| Crystal | System | Theory | Remark | Initial-state chemical shift of the O 1s binding energy from its mean in the defect-free film [eV] | Initial-state O 1s core-level binding energy shift relative to the same atom in the defect-free structure [eV] |
|---|---|---|---|---|---|
| low-density a-InGaZnO₄ model with ρ = 5.53 g·cm⁻³ | O atom (bonded to 2 Ga and 1 Zn; 3.85 Å from the defect) at an O vacancy (charge 0; the missing O was bonded to 1 In, 1 Ga and 2 Zn; nearest metals In at 1.9 Å, Zn at 2.0 Å, Zn at 2.2 Å, Ga at 2.3 Å and Zn at 3.6 Å) | r2SCAN | not checked against measurements; a learned potential made the glass; with the core hole its sign may differ | -0.24 | -0.06 |